- BaY2S4 (Pnma, no. 62): DFT-HSE06 computed energy band gap 2.65 eV